DFT results

hexagonal La2O3, Cu-for-La substitution (Cu_{La}) by HSE (remark: less sure for a partly filled d or f shell; r2SCAN misplaces the host's 4f levels; a charge may not be stable; a lower state may be missing; the host's gap may be too narrow; this method missed its lab check) -> trap level Et − Ev (-2/-4) 5.02 eV, trap depth Ec − Et (-2/-4) 0.21 eV
4H-SiC (P63mc), Sc-for-Si substitution adjacent to a Sc-for-Si substitution (Sc_{Si}–Sc_{Si}), both defects at cubic (k) sites of the Si sublattice, net magnetic moment 1 μB when the charge is -1 and 0 μB when it is -2 by r²SCAN (remark: the pair isn't bound at some charges; this method missed its lab check) -> trap level Et − Ev (-1/-2) 0.64 eV, trap depth Ec − Et (-1/-2) 1.97 eV
Si2CN4 (Aea2), Ca on Si's site by HSE (remark: the carriers may be the host's own; a charge may not be stable; the host's gap may be too narrow) -> trap level Et − Ev (+4/+1) 0.56 eV, trap depth Ec − Et (+4/+1) 5.23 eV
Se_S/V_S complex (vacancy on the opposite side of the layer) in free-standing monolayer 2H-MoS2 by dielectric-dependent range-separated hybrid r2SCAN (remark: such values missed their lab check) -> trap level Et − Ev (+1/0) 0.15 eV, trap depth Ec − Et (+1/0) 2.60 eV, vacuum-referenced (+1/0) charge transition level -6.51 eV, trap level Et − Ev (0/-1) 2.06 eV, trap depth Ec − Et (0/-1) 0.70 eV, vacuum-referenced (0/-1) charge transition level -4.60 eV
InAl3P4 (P-43m), interstitial O, an ordered alloy by r2SCAN with HSE06 band edges (remark: a lower state may be missing; the host's gap may be too narrow) -> trap level Et − Ev (0/-2) 1.62 eV, trap depth Ec − Et (0/-2) 0.78 eV
HfO2 (P42/nmc), Ag-for-Hf substitution (Ag_{Hf}) by r2SCAN with HSE06 band edges (remark: less sure for a partly filled d or f shell; the host's gap may be too narrow) -> trap level Et − Ev (-3/-4) 5.74 eV, trap depth Ec − Et (-3/-4) 0.63 eV
anatase TiO2 (I41/amd), Co-for-Ti substitution (Co_{Ti}), total magnetization (μB): 3 for q = +2, 2 for q = +1, metastable minimum for q = +1 by DD-r2SCAN (remark: the same atoms are lower as another defect; the spin is unsure; the host itself traps this carrier about as well) -> trap level Et − Ev (+2/+1) 1.07 eV, trap depth Ec − Et (+2/+1) 2.90 eV
rhombohedral YOF (R-3m), Ag-for-Y substitution (Ag_{Y}) by HSE (remark: less sure for a partly filled d or f shell; a charge may not be stable; a lower state may be missing; the carriers may be the host's own; the host's gap may be too narrow) -> trap level Et − Ev (-2/-4) 6.42 eV, trap depth Ec − Et (-2/-4) 0.22 eV